- tetragonal BiOCl, external pressure of 4 GPa: HSE06@PBE theoretical direct band gap 4.101 eV [experiment: BiOCl (P4/nmm) at ambient pressure: smallest direct gap 3.5 eV (298 K, optical absorption)]
- ordered Sn0.2Si0.8C (space group R3m, rhombohedral), (0001) in-plane biaxial strain of +3%, no out-of-plane cell relaxation: HSE theoretical direct band gap 3.518 eV
- WMoS4, sheet: r²SCAN theoretical direct band gap 1.812 eV
- Sr2OI2 (space group Ibam, orthorhombic), -0.5% (100) biaxial strain: HSE06@PBE theoretical direct band gap 4.415 eV